Calculated properties

thermal ALD of IrSi on Si-terminated IrSi(011) (axes b < a < c) from IrH(PF3)4, then Si2Cl6, then H2, doses: 10 Pa for 2 s then 100 Pa for 10 s then 100 Pa for 10 s, with 5 s purges; a mean-field microkinetic model on rev-vdW-DF2 (worse than guessing on published processes) (remark: this model missed its lab check; growth from the precursor alone may be false; some by-products' volatility is assumed; saturation is unsure, as dense layers rebuild the surface; no growth of IrSi; that may be false, as this functional puts deposition too far uphill; not yet steady); net number of Ir atoms deposited per unit area per cycle at 400 °C 0.041 atoms/nm²; net number of Si atoms deposited per unit area per cycle at 400 °C 0.049 atoms/nm²
ABC-type thermal ALD of Ir on Ir(211) (A = Ir(C2H4)2Cp, B = O$_{2}$, C = H$_{2}$), doses: 10 Pa for 2 s then 100 Pa for 10 s then 100 Pa for 10 s, with 5 s purges; a mean-field microkinetic model on r2SCAN+rVV10//rev-vdW-DF2 (worse than guessing on published processes) (remark: this model missed its lab check; every site acts as a step edge in the model; the precursor already loosens a ligand as it lands; the model has no sink for the precursor's carbon, so any that stays limits growth; no growth of Ir; that may be false, as this functional puts deposition too far uphill; a gap in growth may be false, as a full layer can jam in the model); net number of Ir atoms deposited per unit area per cycle at 200 °C 0.00 atoms/nm²